Simulation summary

Q: What does PBEsol give for BaSnCO (P3m1, No. 156) (at 4 GPa)?
A: The change in cell volume is -4.880 %.

Q: What does PBE give for PbTi2SnO6 (P4/mmm) (at 12 GPa)?
A: The change in cell volume is -5.887 %.

Q: What does r2SCAN give for Ni2Ge (P6_3/mmc, No. 194) (at 4.5 GPa)?
A: The change in cell volume is -2.156 %.

Q: What does PBEsol give for ScTaO4 (P-4m2, No. 115) (at 5 GPa)?
A: The change in cell volume is -2.417 %.

Task: estimate the PBEsol result for LaAgOSe (I4_1md, No. 109) (at 6 GPa).
Answer: change in cell volume -6.488 %

Task: estimate the PBE result for ordered Mg0.5Zn0.5F2 (I4_1/amd, No. 141) (at 2.5 GPa).
Answer: change in cell volume -2.088 %

Q: What does PBEsol give for MgCd2Mn3Te6 (P4/mmm, No. 123) (at 2 GPa)?
A: The change in cell volume is -3.479 %.

Task: estimate the PBEsol result for Sr2CeWS6 (P4/mmm, No. 123) (at 4 GPa).
Answer: change in cell volume -4.882 %

Task: estimate the PBEsol result for AlB2-type HfB2 (P6/mmm) (at 12 GPa).
Answer: change in cell volume -4.116 %

Q: What does r2SCAN give for Ti3Mo3Al2C4 (P3m1, No. 156) (at 5 GPa)?
A: The change in cell volume is -2.312 %.

Q: What does PBE give for ordered Zr0.5Ti0.5N (R-3m, No. 166) (at 10 GPa)?
A: The change in cell volume is -3.576 %.

Task: estimate the PBE result for Li2TiMoO6 (P4/mmm) (at 10 GPa).
Answer: change in cell volume -4.931 %